DFT results

With r²SCAN, we obtain for AgAu3Pd4Zn2 (#38) an average distance from Ag to its 12 nearest neighbors of 2.889 Å.

With r²SCAN, we obtain for Ag3AlCu12 (#71) an average distance from Ag to its 12 nearest neighbors of 2.638 Å.